Calculated properties

[r2SCAN] monoclinic Sr2GaSn (P21/m): interband ε2 (3 eV) = 12, interband ε2 (5 eV) = 5.4
[r2SCAN] trigonal CaY3Pt8 (P3m1): interband ε2 (3 eV) = 16, interband ε2 (5 eV) = 6.2
[r2SCAN] tetragonal TaPd8 (I4/mmm): interband ε2 (0.5 eV) = 67, interband ε2 (0.75 eV) = 45, interband ε2 (1 eV) = 35, interband ε2 (1.25 eV) = 32, interband ε2 (1.5 eV) = 31, interband ε2 (2 eV) = 27
[r²SCAN+rVV10] monoclinic Ag2Br4Cl (C2/m): interband ε2 (0.5 eV) = 21, interband ε2 (0.75 eV) = 6.8, interband ε2 (1 eV) = 1.5, interband ε2 (1.25 eV) = 1.5, interband ε2 (1.5 eV) = 3.3, interband ε2 (2 eV) = 5.5
[r2SCAN] cubic Sc2RhCu (Fm-3m): interband ε2 (3 eV) = 8.8, interband ε2 (5 eV) = 13
[r2SCAN] orthorhombic Rb2Au3Tl (Pmma): interband ε2 (3 eV) = 6.7, interband ε2 (5 eV) = 3.3
[r²SCAN+rVV10] tetragonal La2YInN (P4/mmm): interband ε2 (3 eV) = 10, interband ε2 (5 eV) = 7.6
[r2SCAN] monoclinic La2AuAl2 (C2/m): interband ε2 (3 eV) = 9.2, interband ε2 (5 eV) = 7.7
[r2SCAN] orthorhombic Ag2Zn3 (Immm): interband ε2 (0.5 eV) = 93, interband ε2 (0.75 eV) = 49, interband ε2 (1 eV) = 32, interband ε2 (1.25 eV) = 15, interband ε2 (1.5 eV) = 9.4, interband ε2 (2 eV) = 12
[r2SCAN] orthorhombic Fe5Cu (Cmmm): interband ε2 (0.5 eV) = 45, interband ε2 (0.75 eV) = 26, interband ε2 (1 eV) = 30, interband ε2 (1.25 eV) = 22, interband ε2 (1.5 eV) = 17, interband ε2 (2 eV) = 17
[r2SCAN] hexagonal La3Mg3AuTl2 (P-62m): interband ε2 (3 eV) = 8.0, interband ε2 (5 eV) = 7.6
[r2SCAN] Sc3Zr5N8 (R-3m): interband ε2 (3 eV) = 1.7, interband ε2 (5 eV) = 5.4